DFT results

compound  case  method  remark  result
a-InGaZnO4 cooled at a rate of 270 × 10¹² K/s  Zn atom (bonded to 4 O; 3.35 Å from the defect) at interstitial H (charge -1; as a hydroxyl; nearest metals Zn at 2.5 Å, Ga at 2.6 Å, Zn at 2.6 Å, Ga at 2.8 Å and In at 2.8 Å)  r2SCAN  such values missed their lab check; a learned potential made the glass; it may ionize in a larger cell; metals trap two of the electrons, and in HSE06 such forms are almost never as stable as charge +1  nuclear quadrupole coupling constant C_Q of ⁶⁷Zn 19.2 MHz; asymmetry parameter η of the electric field gradient tensor 0.71
amorphous In-Ga-Zn oxide (In:Ga:Zn = 1:1:2)  Zn atom (bonded to 4 O at 1.92 to 2.09 Å), defect-free, quenched sample 5  HSE06 on r2SCAN geometries  such values missed their lab check; a learned potential made the glass; the sign means little, as η is near 1  nuclear quadrupole coupling constant C_Q of ⁶⁷Zn -14.8 MHz
amorphous indium gallium zinc oxide with an atomic ratio of In:Ga:Zn = 5:1:6  Zn atom (bonded to 4 O; to 5 O without the defect; 2.93 Å from the defect) at an O vacancy (charge 0; the missing O was bonded to 1 In and 3 Zn; nearest metals In at 1.5 Å, Zn at 1.5 Å, Zn at 2.4 Å, Zn at 2.9 Å and In at 3.5 Å)  r2SCAN  such values missed their lab check; a learned potential made the glass; it may ionize in a larger cell  nuclear quadrupole coupling constant C_Q of ⁶⁷Zn -32.1 MHz; asymmetry parameter η of the electric field gradient tensor 0.56
amorphous Ga-Zn oxide (Ga:Zn = 1:2)  Zn atom (bonded to 4 O at 1.92 to 2.02 Å) (the lower in coupling of 2 such), defect-free, quenched sample 1  LAK on r2SCAN geometries  such values missed their lab check; a learned potential made the glass  nuclear quadrupole coupling constant C_Q of ⁶⁷Zn -13.3 MHz
amorphous In-Ga-Zn oxide (In:Ga:Zn = 4:2:3)  Zn atom (bonded to 4 O; 3.86 Å from the defect) at an O vacancy holding two H (charge 0; as two H on metals; the missing O was bonded to 3 In; nearest metals In at 1.9 Å, In at 2.2 Å, In at 2.3 Å, Zn at 2.9 Å and Zn at 3.2 Å)  r2SCAN  such values missed their lab check; a learned potential made the glass  nuclear quadrupole coupling constant C_Q of ⁶⁷Zn -29.3 MHz; asymmetry parameter η of the electric field gradient tensor 0.38
amorphous In-Ga-Zn oxide (In:Ga:Zn = 2:1:2)  Zn atom (bonded to 5 O; to 4 O without the defect; 2.63 Å from the defect) at interstitial H (charge -1; as a hydroxyl; nearest metals Zn at 2.3 Å, Ga at 2.5 Å, Ga at 2.5 Å, Zn at 2.6 Å and Zn at 2.8 Å)  LAK on r2SCAN geometries  such values missed their lab check; a learned potential made the glass; metals trap two of the electrons, and in HSE06 such forms are almost never as stable as charge +1  nuclear quadrupole coupling constant C_Q of ⁶⁷Zn 14.7 MHz
a-InZnO (In:Zn = 1:3)  Zn atom (bonded to 4 O; 3.08 Å from the defect) at an O vacancy (charge 0; the missing O was bonded to 1 In and 3 Zn; nearest metals Zn at 1.4 Å, Zn at 1.8 Å, In at 2.0 Å, Zn at 2.5 Å and Zn at 3.1 Å)  HSE06 on r2SCAN geometries  such values missed their lab check; a learned potential made the glass; the structure isn't a minimum in HSE06  nuclear quadrupole coupling constant C_Q of ⁶⁷Zn 14.3 MHz
a-GaZnO (Ga:Zn = 5:1)  Zn atom (bonded to 4 O at 1.86 to 2.06 Å), defect-free, quenched sample 2  r2SCAN  such values missed their lab check; a learned potential made the glass  nuclear quadrupole coupling constant C_Q of ⁶⁷Zn 24.6 MHz; asymmetry parameter η of the electric field gradient tensor 0.77
amorphous In-Zn oxide (In:Zn = 1:5)  Zn atom (bonded to 4 O at 1.92 to 1.98 Å), defect-free, quenched sample 1  LAK on r2SCAN geometries  such values missed their lab check; a learned potential made the glass  nuclear quadrupole coupling constant C_Q of ⁶⁷Zn 17.2 MHz
amorphous In-Ga-Zn oxide (In:Ga:Zn = 1:3:2)  Zn atom (bonded to 4 O; 2.85 Å from the defect) at interstitial H (charge -1; as H on metal; nearest metals Zn at 1.6 Å, Ga at 1.8 Å, Zn at 2.8 Å, Zn at 2.9 Å and Ga at 2.9 Å)  r2SCAN  such values missed their lab check; a learned potential made the glass; usually not the lowest form at this charge  nuclear quadrupole coupling constant C_Q of ⁶⁷Zn 25.8 MHz; asymmetry parameter η of the electric field gradient tensor 0.44
amorphous In-Ga-Zn oxide (In:Ga:Zn = 1:1:4)  Zn atom (bonded to 4 O; 3.59 Å from the defect) at interstitial H (charge +1; as a hydroxyl; nearest metals Zn at 2.5 Å, Zn at 2.5 Å, Zn at 2.6 Å, Zn at 2.7 Å and Ga at 3.2 Å)  HSE06 on r2SCAN geometries  such values missed their lab check; a learned potential made the glass; the sign means little, as η is near 1  nuclear quadrupole coupling constant C_Q of ⁶⁷Zn 14.3 MHz
amorphous indium gallium zinc oxide with an atomic ratio of In:Ga:Zn = 2:2:1  Zn atom (bonded to 4 O at 1.91 to 2.03 Å), defect-free, quenched sample 4  HSE06 on r2SCAN geometries  such values missed their lab check; a learned potential made the glass  nuclear quadrupole coupling constant C_Q of ⁶⁷Zn -21.6 MHz
amorphous In-Zn oxide (In:Zn = 1:1)  Zn atom (bonded to 3 O; to 4 O without the defect; 2.47 Å from the defect) at an O vacancy (charge +2; the missing O was bonded to 1 In and 3 Zn; nearest metals Zn at 2.0 Å, Zn at 2.2 Å, Zn at 2.5 Å, In at 2.6 Å and Zn at 3.4 Å)  LAK on r2SCAN geometries  such values missed their lab check; a learned potential made the glass  nuclear quadrupole coupling constant C_Q of ⁶⁷Zn 49.5 MHz
a-GaZnO (Ga:Zn = 1:5)  Zn atom (bonded to 4 O at 1.94 to 2.08 Å), defect-free, quenched sample 2  HSE06 on r2SCAN geometries  such values missed their lab check; a learned potential made the glass  nuclear quadrupole coupling constant C_Q of ⁶⁷Zn 23.2 MHz
amorphous indium gallium zinc oxide with an atomic ratio of In:Ga:Zn = 3:1:2  Zn atom (bonded to 5 O at 1.99 to 2.17 Å), defect-free, quenched sample 2  r2SCAN  such values missed their lab check; a learned potential made the glass  nuclear quadrupole coupling constant C_Q of ⁶⁷Zn 6.5 MHz; asymmetry parameter η of the electric field gradient tensor 0.72
amorphous indium gallium zinc oxide with an atomic ratio of In:Ga:Zn = 5:1:3  Zn atom (neighbours O at 1.93, 1.94 and 2.02 Å; H at 1.65 Å; nearest metal Zn at 2.99 Å; 1.65 Å from the defect) at an O vacancy holding one H (charge -1; as H on metal; the missing O was bonded to 1 Ga and 2 Zn; nearest metals Zn at 2.0 Å, Zn at 2.0 Å, Ga at 2.1 Å, In at 2.6 Å and Ga at 3.3 Å)  r2SCAN  such values missed their lab check; a learned potential made the glass; metals trap two of the electrons, and in HSE06 such forms are almost never as stable as charge +1  nuclear quadrupole coupling constant C_Q of ⁶⁷Zn -18.5 MHz; asymmetry parameter η of the electric field gradient tensor 0.53
amorphous In-Ga-Zn oxide (In:Ga:Zn = 1:3:6)  Zn atom (bonded to 4 O; 3.56 Å from the defect) at an O vacancy (charge +2; the missing O was bonded to 1 Ga and 2 Zn; nearest metals Zn at 1.9 Å, Ga at 2.4 Å, Zn at 2.5 Å, Ga at 2.8 Å and Zn at 3.6 Å)  LAK on r2SCAN geometries  such values missed their lab check; a learned potential made the glass  nuclear quadrupole coupling constant C_Q of ⁶⁷Zn 28.4 MHz
amorphous indium gallium zinc oxide with an atomic ratio of In:Ga:Zn = 1:2:1  Zn atom (bonded to 5 O; 3.47 Å from the defect) at an O vacancy holding two H (charge +2; as one H on metal and a hydroxyl; the missing O was bonded to 1 In, 2 Ga and 1 Zn; nearest metals Zn at 1.8 Å, In at 2.0 Å, Ga at 2.4 Å, Ga at 2.8 Å and Ga at 3.2 Å)  HSE06 on r2SCAN geometries  such values missed their lab check; a learned potential made the glass; includes a lasting rearrangement of the glass; the sign means little, as η is near 1  nuclear quadrupole coupling constant C_Q of ⁶⁷Zn -16.7 MHz